Calculated properties

Mg4CdZnSe6 in P2/m | PET-MAD-S 1.6 (machine-learned potential) (remark: without LO-TO splitting) | highest-frequency Γ mode without LO–TO splitting: 324 cm^-1